Calculated properties

InP (F-43m) with As on 1.56% of the P sites (3.1×10²⁰ cm⁻³), periodic array of neutral dopants, at the undoped r2SCAN+rVV10 lattice, no spin-orbit coupling; TASK on r2SCAN geometries (remark: not checked against measurements); number of mobile carriers per dopant in the bands of the host: 0.00
hydroxylated (110) face of rutile SnO2 with 4.7 terminal OH and 4.7 bridging OH per nm², reaction O-InMe(dmp)* + H2O → O-In(OH)(dmp)* + CH4 (co-reactant's ligand exchange; following O-H* + InMe2(dmp) → O-InMe(dmp)* + CH4; the grafted In is bonded to two OH of the surface; dmp = 3-dimethylaminopropyl), 1.29 nm² cell; rev-vdW-DF2//r2SCAN+rVV10 (remark: r2SCAN+rVV10 missed its lab check on barriers; a higher saddle may lie on the way; a lower path may exist; sensitive to the slab's thickness); activation energy with respect to the adsorbed reactant: 1.56 eV; ΔE_TS with reactants at infinite separation as reference: 0.87 eV; reverse barrier from the adsorbed products: 1.91 eV
Ge(100)-(2×1), with one I on each dimer atom, etch step (*Ge)2(*GeI)GeI + Br(g) → (*Ge)2GeIBr + *GeI• (Br• breaking the Ge-Ge dimer bond), 1.28 nm² cell; HSE06-D3(BJ)//r2SCAN+rVV10 (remark: not checked against measurements; other bonds change too; without the halogen atom's spin-orbit coupling); best-site reaction energy, ΔE_r, with the separated reactants as the zero of energy: -0.85 eV
BAs (F-43m) at 6.25% Ge occupancy of the As site (2.3×10²¹ Ge atoms per cm³), periodic array of neutral dopants, at the undoped r2SCAN lattice; r2SCAN meta-GGA (remark: not checked against measurements); average linear lattice strain if the cell were allowed to relax: 0.001 %; Δa/a per unit doping concentration: 0.00 Å³; calculated strain-induced band-gap shift (dopant lattice strain only): 0.000 eV
amorphous indium gallium zinc oxide with an atomic ratio of In:Ga:Zn = 3:1:1, O atom (bonded to 2 In and 1 Zn; to 3 In and 1 Zn without the defect; 1.72 Å from the defect) at an O vacancy (charge +2; the missing O was bonded to 2 In, 1 Ga and 1 Zn; nearest metals Zn at 2.3 Å, In at 2.5 Å, In at 2.7 Å, Ga at 2.9 Å and In at 3.1 Å); r2SCAN meta-GGA (remark: not checked against measurements; a learned potential made the glass; without the cell's charged background, about 0.2 eV higher per unit of positive charge; with the core hole its sign may differ); O 1s binding energy shift in the initial-state approximation, relative to the O mean in the pristine film: 0.17 eV; O 1s BE shift (initial state only, same atom, defective minus pristine): 0.28 eV
amorphous InGaZnO4 with a low mass density of 5.24 g cm⁻³, H atom (of a hydroxyl; nearest O at 0.963 and 3.34 Å; its O has Zn at 2.00 Å (which has 3 O), In at 2.14 Å (5 O)) at interstitial H (charge -1; as a hydroxyl; nearest metals Zn at 2.6 Å, In at 2.7 Å, Ga at 3.4 Å, Ga at 3.5 Å and Zn at 3.6 Å); HSE06 on r2SCAN geometries (remark: such values missed their lab check, which had only other elements; a learned potential made the glass; metals trap two of the electrons, and in HSE06 such forms are almost never as stable as charge +1; includes a lasting rearrangement of the glass); ²H quadrupole coupling constant C_Q: 0.314 MHz; electric-field-gradient (EFG) asymmetry η: 0.04
4H-SiC, Ta at the Si position, 4H polytype, charge -1, spin 1, on the quasi-cubic site of Si, about C3v symmetry, nucleus: Ta with 5 C at 2.07 to 2.77 Å, part of the defect and with the most spin; PBEsol on HSE06 geometries; spin density integrated over the atom's Voronoi cell: 0.827 electrons
Y on Mo's site beside an adatom of H in free-standing monolayer 2H-MoS2; HSE06 hybrid DFT (remark: the same atoms are lower as another defect; such values missed their lab check); acceptor level (0/−) above E_v: 1.02 eV; acceptor level (0/−) below E_c: 1.20 eV; (0/-1) transition level referenced to vacuum: -5.35 eV
orthorhombic TiSi2 in Fddd, suspended 1.28 nm diameter [001]-oriented nanowire, with a the shortest axis and c the longest, 78 atoms per repeat, as Ti26Si52; PBEsol on rescaled r2SCAN geometries (remark: partly reconstructed from the ideal cut; functionals differ widely on its moments); maximum atomic magnetic moment: 0.10 Bohr magnetons; minimum local magnetic moment (negative if antiparallel to the largest): -0.02 Bohr magnetons; sum of local magnetic moments per 78-atom cell: 0.08 Bohr magnetons
intermediate of the gas-phase silylation Rh(acac)(cod) + SiH2Cl2 → Rh(SiHCl2)(cod) + Hacac, singlet, whose only reacting bonds are the old Rh-O and the new Rh-Si; Hacac: acetylacetone (enol), acac: acetylacetonate, cod: 1,5-cyclooctadiene; PBE0-D3(BJ)//ωB97X-D3(BJ) (remark: not checked against measurements); ΔH_298 with respect to the isolated reactants: -18.9 kJ mol⁻¹
theta-Al2O3, Si at the Al position, charge 0, spin 1/2, on the Al site with 4 O at a mean 1.77 Å, about C1 symmetry, nucleus: O with 1 Si at 1.70 Å and 2 Al at 1.82 to 1.83 Å, 1.7 Å from the atom with the most spin; HSE06 hybrid DFT (remark: this charge is never the stable one); local p-channel spin population (PAW-sphere projection): 0.064 electrons
reaction Al(dmap)(CH3)2* → Al(CH3)2* + dmap* on Ni(111), dmap: 1-dimethylamino-2-propoxide; harmonic transition-state theory on optB88-vdW//rev-vdW-DF2 (remark: the same calculation in rev-vdW-DF2 missed its lab check on barriers; a pose with a barely broken bond is lower; only an estimate, as no saddle converged; further bonds break past the saddle); log10 of the forward rate constant in s⁻¹ at 200 °C: -0.7; log10 of the forward rate constant in s⁻¹ at 300 °C: 1.6; log10 of the forward rate constant in s⁻¹ at 400 °C: 3.2
GaAs, Ga-on-As antisite defect neighboring S at the As position, charge 0, spin 1/2, about C1 symmetry; r2SCAN on HSE06 geometries (remark: sensitive to the k-mesh); spin population summed over all As atoms: 0.41 electrons; spin population summed over all Ga atoms: 0.59 electrons; spin population summed over all S atoms: 0.00 electrons
hexagonal La2O3 in P-3m1, Al at the La position neighboring N at the O position, charge 0, spin 1/2, on the O site with 6 La at a mean 2.73 Å, about Cs symmetry, nucleus: La with 6 O at 2.36 to 2.85 Å and 1 N at 2.75 Å, 2.75 Å from the atom with the most spin, mean of 2 alike; HSE06 hybrid DFT (remark: this charge is never the stable one); spin density integrated over the atom's Voronoi cell: -0.003 electrons; d contribution to the site's PAW-sphere spin magnetisation: -0.002 electrons
amorphous GaZnO_x (Ga/Zn = 1/1), O vacancy holding two H (charge 0); r2SCAN meta-GGA (remark: not checked against measurements; a learned potential made the glass; with the core hole its sign may differ; some sites include a lasting rearrangement of the glass); initial-state O 1s core-electron binding energy shift (ΔCEBE) from the same atoms in the defect-free host, averaged over O within 4 Å of the defect, mean of 8 sites sampled: 0.02 eV; initial-state O 1s core-level shift (CLS) in binding energy, averaged over O within a 4 Å radius of the defect versus the same atoms in the pristine host, lowest among 8 defect sites: -0.13 eV; initial-state O 1s BE shift (avg. over O within 4 Å of the defect vs. same atoms without it, max. of 8 sites): 0.15 eV; scatter (1σ) of the initial-state O 1s binding-energy shift among 8 sites, each averaged over the O within 4 Å of the defect, relative to the same atoms without it: 0.09 eV
interstitial O near the interface of amorphous Al2O3 on bixbyite In2O3(001), 2.7 Å into the amorphous Al2O3 from interface 2, bonded to 1 Al + 1 In + 1 O at charge +2, bonded to 3 Al at charge -2, Fermi level at the VBM of bixbyite In2O3, against O2 molecules; HSE06 hybrid DFT (remark: one site in one model; not converged with the cell's size; its depth differs with its charge; not checked against measurements); formation energy of the +2 charge state: -1.75 eV
4-atom In cluster on the bare RuAl(110) surface, lowest form found, unreacted with the surface; DFT (PBEsol) (remark: the same calculation in r2SCAN+rVV10 missed its lab check; a larger cell may hold a lower, longer shape); energy gain per atom on clustering of isolated adatoms (positive if clustering is favorable): -0.06 eV; energy cost of splitting off one atom as an isolated adatom: -0.29 eV; cluster binding energy per atom with respect to atoms in vacuum (> 0 if bound): 3.49 eV; fragmentation energy into adsorbed clusters of 2 and 2 atoms: -0.30 eV
AlN, Ge at the Al position neighboring a native N interstitial, charge -1, spin 1/2, about Cs symmetry, nucleus: N with 4 Al at 1.87 to 1.90 Å, 3.24 Å from the atom with the most spin; HSE06 hybrid DFT (remark: this charge is never the stable one); ¹⁴N A-tensor eigenvalue of smallest magnitude: 8.54 MHz; intermediate-magnitude principal value of the ¹⁴N hyperfine tensor: 8.59 MHz; A(¹⁴N) principal value (largest in magnitude): 12.0 MHz; core-polarization correction to the ¹⁴N Fermi-contact hyperfine coupling: -0.79 MHz
Si vacancy decorated with 3 H atoms near the interface of Si2N2O on Si(001), 3.5 Å into the Si from interface 1; HISS (remark: one site in one model; a broken-symmetry spin state; an unsure charge correction; not checked against measurements); energy released on binding 3 free H atoms at constant charge +1: 11.63 eV; energy gained on binding 3 isolated hydrogen atoms, Fermi level at the VBM of Si: 11.91 eV; E_b relative to 3 isolated H atoms (E_b > 0 if bound), E_F at midgap of Si: 11.07 eV
C2H2/monoclinic HfO2(-111) adsorption system, bare surface, coverage 0.76 per nm², intact; r2SCAN+rVV10; shift in the local vacuum level above the surface upon adsorption: -0.07 eV
bare β-Ga2O3(010), ordered monolayer of the alcohol C18H38O (R-OH → RO* + H*, R = octadecyl, H* on a surface anion), 2.91 molecules per nm², 2 per cell; BEEF-vdW on rev-vdW-DF2 geometries (remark: this kind of calculation missed its lab check; such changes were mostly too negative); ΔΦ (vacuum level shift, no band bending): -1.37 eV
aqueous cleavage of the Si-H bond of SiF3-H by F⁻ with NH4⁺, 3 further explicit waters, etchant at 1 mol/L, its parts already together, associative path; r2SCAN-D4/SMD//B3LYP-D4 (remark: this method missed its lab check); ΔG_RC relative to isolated reactants (T = 25 °C): 25.8 kJ mol⁻¹; relative free energy ΔG of the adduct IM1 at 25 °C (separated reactants taken as zero): -30.9 kJ mol⁻¹; ΔG of TS2 vs. separated reactants (Si–O formation, 25 °C): -12.8 kJ mol⁻¹; Gibbs free energy change from the separated reactants to the second intermediate, an adduct, at 25 °C: -18.1 kJ mol⁻¹; Gibbs energy of the third transition state relative to the separated reactants (Si-H breaks and 3 H transfers, 25 °C): 13.8 kJ/mol; ΔG of the product complex vs. separated reactants (25 °C): -121.3 kJ mol⁻¹
gaseous MnCpF, name: (cyclopentadienyl)fluoromanganese; G0W0@ωB97X-D3(BJ)//ωB97X-D3(BJ) (remark: not checked against measurements); electron binding energy of occupied level 13, numbered downward from the highest with degenerate levels taken together: 14.5 eV; electron binding energy of occupied level 14, numbered downward from the highest with degenerate levels taken together: 18.0 eV; electron binding energy of occupied level 15, numbered downward from the highest with degenerate levels taken together: 18.4 eV; electron binding energy of occupied level 16, numbered downward from the highest with degenerate levels taken together: 22.9 eV; electron binding energy of occupied level 17, numbered downward from the highest with degenerate levels taken together: 27.4 eV; electron binding energy of occupied level 18, numbered downward from the highest with degenerate levels taken together: 33.9 eV
polar orthorhombic (Pca21) HfO2 with Sc on 6.25% of the cation sites and V on 6.25% of the cation sites, stress-free, one quasi-random Hf28Sc2V2O64 cell, single domain, axis 1 the long one and 3 along the polarization as counted from fluorite; r2SCAN+rVV10; clamped-ion piezoelectric stress constant e33: 0.60 C/m²; internal-strain part of the piezoelectric stress constant e33: -3.07 C/m²; frozen-ion elastic constant C33: 455 GPa